DFT results

polar orthorhombic (Pca21) HfO2 with Y on 12.5% of the cation sites, Ge on 6.25% of the cation sites and compensating vacancies on 3.12% of the O sites, stress-free, one quasi-random Hf26Y4Ge2O62 cell by r2SCAN+rVV10 → mean Born dynamical charge of Y 3.98 e, mean Born dynamical charge of Hf 5.13 e, mean Born dynamical charge of Ge 3.91 e, mean Born dynamical charge of O -2.54 e